Formula & Space group & System & Method & Remark & Result \\
\hline
H-terminated Si(110) (one H per surface Si atom) & - & ordered monolayer of the alkene C12H7F17 (Si-H* + R-CH=CH2 → Si-CH2CH2R*, R = 1H,1H,2H,2H-perfluorodecyl), 2.39 molecules per nm², 1 per cell & rev-vdW-DF2 & not checked against measurements & reaction energy per molecule (from the uncoated surface and the gas, negative if favourable) -2.05 eV; reaction energy per area (from the uncoated surface and the gas, negative if favourable) -4.9 eV/nm² \\
cubic O$_3$Sc$_2$ & No. 206 & F-for-O substitution complexed with a N-for-O substitution, in its lowest form at each charge & DFT-r2SCAN & the supercell may bias an open shell's anisotropy; not checked against measurements & lowest principal value of the elastic dipole (positive if it expands the crystal) (charge +1, Fermi level at the valence band top) 2.5 eV; middle principal value of the elastic dipole (positive if it expands the crystal) (charge +1, Fermi level at the valence band top) 3.7 eV; highest principal value of the elastic dipole (positive if it expands the crystal) (charge +1, Fermi level at the valence band top) 5.9 eV \\
gaseous TaCl4I & - & name: tetrachloroiodotantalum & binary-encounter-Bethe (BEB) theory on G0W0 levels//ωB97X-D3(BJ) & not checked against measurements & total electron-impact ionization cross section at 12 eV 0.765 Å²; total electron-impact ionization cross section at 15 eV 4.06 Å²; total electron-impact ionization cross section at 20 eV 10.1 Å²; total electron-impact ionization cross section at 30 eV 17.5 Å²; total electron-impact ionization cross section at 50 eV 22.6 Å²; total electron-impact ionization cross section at 70 eV 23.2 Å² \\
ordered In$_{0.25}$Al$_{0.75}$P & No. 215 & H-for-P substitution, an ordered alloy & DFT-r2SCAN & - & distance from the H atom to its nearest neighbour, Al (charge -2) 1.61 Å; displacement of the H atom from the lattice site (charge -2) 1.10 Å \\
2D Ge$_2$STe (SnS prototype), top Ge+S, bottom Ge+Te & - & second-lowest form kept from a search in a 2×2 cell, on the polar form's lattice, space group Cm & r2SCAN+rVV10 & not checked against measurements; the gap closes away from the polar form, so it's sensitive to the k-mesh; only roughly relaxed, and may have returned to the polar or another known form & energy relative to the polar form 86.00 meV per 4-atom cell \\
Se-doped AlP (F-43m, 6.25% of P sites substituted, 1.5×10²¹ cm⁻³) & - & periodic array of neutral dopants, at the undoped r2SCAN lattice, no spin-orbit coupling & HSE06 on r2SCAN geometries & this method missed its lab check & Fermi level above the valence band edge 2.794 eV; optical effective mass of the electrons 0.425 m_e; unscreened plasma energy 2.22 eV \\
monoclinic O$_2$Zr & - & Rh-for-Zr substitution, charge +2, spin 3/2, about C1 symmetry, nucleus: Rh with 6 O at 1.83 to 2.13 Å, part of the defect and with the most spin & DFT-HSE06 & transition-metal guests' couplings missed their lab check; a lower, rearranged state exists; the orbital term is left out, and may be large & isotropic ¹⁰³Rh hyperfine coupling a 26.4 MHz; axial ¹⁰³Rh hyperfine coupling b (A∥ = a + 2b) -6.96 MHz \\
bixbyite In$_2$O$_3$ & - & Mg-for-In substitution complexed with a Zn-for-In substitution, charge -1, spin 1/2, on the In site with 6 O at a mean 2.18 Å and the In site with 6 O at a mean 2.19 Å, about C1 symmetry, nucleus: In with 6 O at 2.15 to 2.20 Å, 2.17 Å from the atom with the most spin & PBEsol on HSE06 geometries & this charge is never the stable one; the isotropic part lacks core polarization & isotropic ¹¹⁵In hyperfine coupling a -118 MHz; axial ¹¹⁵In hyperfine coupling b (A∥ = a + 2b) -2.47 MHz \\
amorphous gallium-zinc oxide (1:2 Ga:Zn) & - & O atom (bonded to 1 Ga and 2 Zn; to 1 Ga and 3 Zn without the defect; 3.89 Å from the defect) at an O vacancy (charge 0; the missing O was bonded to 4 Zn; nearest metals Zn at 1.7 Å, Zn at 1.8 Å, Zn at 2.0 Å, Zn at 3.1 Å and Zn at 3.3 Å) & DFT-r2SCAN & such values missed their lab check; a learned potential made the glass & quadrupole coupling C_Q of ¹⁷O 4.38 MHz; field-gradient asymmetry η 0.35 \\
polar Pca2_1 HfO$_2$(001) slab between the (110) faces of two molybdenum electrodes shorted together & - & 8 cation planes thick, bcc Mo strained to fit the film, abrupt single-domain model, polarization counted from cubic fluorite, with 1/2 O added and 1/2 H added for each outermost cation at its top interface, polarized toward the top interface & TASK on r2SCAN+rVV10 geometries & not checked against measurements & shift of the top interface's electron barrier from the stoichiometric interface's -0.70 eV \\
ordered Hf$_{0.5}$Zr$_{0.5}$O$_2$ & No. 7 & W-for-Hf substitution complexed with an Y-for-Zr substitution, an ordered alloy, in its lowest form at each charge & DFT-HSE06 & not checked against measurements & transition level above valence band (0/-1) 3.72 eV; pressure coefficient of the transition level's height above the valence band (0/-1) 11 meV/GPa; pressure coefficient of the transition level's depth below the conduction band (0/-1) 0 meV/GPa \\
c-BN & - & vanadium-for-B substitution, charge -1, spin 3/2, about C3v symmetry & DD-PBE0 on HSE06 geometries & - & net spin on all the B atoms 0.43 electrons; net spin on all the N atoms 0.34 electrons; net spin on all the V atoms 2.23 electrons \\